DFT results

Formula	Space group	System	Theory	Remark	Result
V5MnFe4	P4/mmm	(110) surface, 6.0 Å film	r2SCAN meta-GGA	doubtful	computed band gap 0.00 eV
TaMo6	R-3	Pb substituting for Ta, 1 in 5	DFT (PBEsol)	-	substitution energy 2.92 eV
Zn$_3$Rb$_2$O$_4$	C2/c	neutral O vacancy (site 1 of 2), 36 atoms/cell	HSE06 hybrid DFT	-	computed widest gap near the Fermi level 2.647 eV; computed gap between filled and empty levels 2.647 eV
InPdTi	P6$_3$/mmc	-	DFT (PBEsol)	-	bulk modulus 139 GPa
HgPbO3	R-3	(11-20) surface, 11.6 Å film	r2SCAN meta-GGA	-	ionization potential 6.74 eV
Sc3Ir2CoSn3	P-62m	neutral Sn vacancy, 27-atom cell, from the pure elements	PET-OMat-S (machine-learned potential)	-	formation energy 2.61 eV
β-NaFeO2-type MgSiN$_2$	-	Y substitutional on Mg, 1 out of 8	r2SCAN+rVV10	doubtful: differences from other cells or methods may come from unequal k-meshes, smearings or other settings	largest spin moment on one atom 0.229 μB
Sn$_2$AuAgSc$_2$S$_8$	Imm2	-	DFT (PBEsol)	-	computed band gap 0.00 eV
YbLiO$_2$	-	(001)-cut slab, around 7 Å in thickness	r2SCAN meta-GGA	4f levels left out	electron affinity 1.09 eV
SbTe	P-3m1	P substitutional on Sb (site 2 of 3), 1 out of 24	HSE06 hybrid DFT	doubtful: it includes the strain energy of another functional's geometry	substitution energy 0.94 eV
Al$_3$CuCo	R3m	(11-20)-oriented surface, d$_{slab}$ = 4.1 Å	DFT (PBEsol)	-	density of states within about 0.2 eV of the Fermi level 0.704 states/eV per atom; spin polarisation near the Fermi level -49.34 %; largest spin moment on one atom 1.603 μB
ordered Ba$_{0.5}$Ca$_{0.5}$TiO$_3$	Pmm2	-	r2SCAN+rVV10	-	hole mass (harmonic mean over directions) 1.245 m_e
ordered In$_{0.625}$Ga$_{0.375}$P$_{0.5}$As$_{0.5}$	R3m	neutral P vacancy (site 1 of 4), 48-atom simulation cell, with respect to the elemental phases	r2SCAN+D3(BJ)	doubtful: it includes the strain energy of another functional's geometry	formation energy 3.02 eV
ordered In$_{0.5}$Ga$_{0.5}$P$_{0.875}$As$_{0.125}$	P1	neutral In vacancy (site 1 of 4), 32 atoms/cell	DFT (PBEsol)	-	mean outward shift of the defect site's first shell of neighbours -0.464 Å; largest shift of a host atom 0.802 Å
In$_6$Se$_5$S	P3m1	P substitutional on S, 1 out of 4	MS1	-	net spin moment of the cell 1 μB; largest spin moment on one atom 0.198 μB
AlPd	P2$_1$3	Cd substitutional on Pd, 1 out of 32	DFT (PBEsol)	-	density of states within about 0.4 eV of the Fermi level 0.200 states/eV per atom
Cu$_2$LaMg	P6$_3$/mmc	(10-10)-oriented surface, d$_{slab}$ = 7.9 Å	HSE03	-	work function 3.00 eV
In4GaAs3Sb2	Cm	-	r2SCAN meta-GGA	-	shortest distance between two atoms 2.471 Å
Sn$_4$NiPd$_2$	R-3m	(11-20)-oriented surface, d$_{slab}$ = 10.5 Å	HSE06 hybrid DFT	-	density of states within about 0.2 eV of the Fermi level 0.420 states/eV per atom
Rh$_5$Ru$_4$	I4/mmm	-	r2SCAN meta-GGA	-	volume 13.6 Å³/atom
ordered W$_{0.5}$Mo$_{0.5}$SeTe	Pmm2	Sb substitutional on Te (next to 3 W), 1 out of 8	r2SCAN+D3(BJ)	-	substitution energy 1.37 eV
CsMg$_4$SbBi$_2$	P4/mmm	neutral Bi interstitial, 32-atom simulation cell, with respect to the elemental phases	PET-OMat-S (machine-learned potential)	-	formation energy 1.88 eV
Nb9TeSe5	Fmm2	-	PET-MAD-S 1.6 (machine-learned potential)	doubtful: it includes the strain energy of another functional's geometry	energy of mixing from Nb3Te2 and Nb3Se2 in the I4/mmm structure 1.055 meV/atom
Ca2AuZn2As3	P63/mmc	P substituting for As (3-fold site), 1 in 18	r2SCAN meta-GGA	-	lattice constant a 4.276 Å; lattice constant c 21.86 Å; mean distance from the doped site to its 3 nearest neighbours 2.381 Å; change in volume per atom -0.662 %
RuMn$_4$Nb$_5$	P4/mmm	-	MACE-MPA-0 (machine-learned potential)	-	volume 14.8 Å³/atom
Mg2HgZn3Te6	P3m1	neutral Zn-on-Mg antisite (site 2 of 2), 36-atom cell	MS1	-	computed widest gap near the Fermi level 0.634 eV; computed gap between filled and empty levels 0.634 eV
MoV$_2$CrN$_4$	P3m1	-	r2SCAN meta-GGA	-	lowest optical phonon at the zone centre (negative if imaginary) 153.7 cm⁻¹
Sc$_3$Te$_4$	P-1	Se substitutional on Te (4-fold site), 1 out of 20	HSE06 hybrid DFT	-	density of states within about 0.4 eV of the Fermi level 0.368 states/eV per atom
Y<sub>2</sub>MnFe<sub>3</sub>Ge<sub>4</sub>	C222, orthorhombic	-	DFT (PBEsol)	-	density of states within about 0.4 eV of the Fermi level 0.858 states/eV per atom; spin polarisation near the Fermi level -38.29 %; largest spin moment on one atom 2.137 μB; energy of mixing from YMn2Ge2 and YFe2Ge2 in the I4/mmm structure 5.648 meV/atom
SnCuRhMg	F-43m	(110)-oriented surface, d$_{slab}$ = 11.1 Å	BEEF-vdW	-	work function 4.35 eV
CdInTlGeSe$_4$	I222	-	rMS-RPBEl	-	computed band gap 0.58 eV
ZrAgAl	P63/mmc	(11-20) surface, 4.5 Å film	rev-vdW-DF2	-	computed band gap 0.00 eV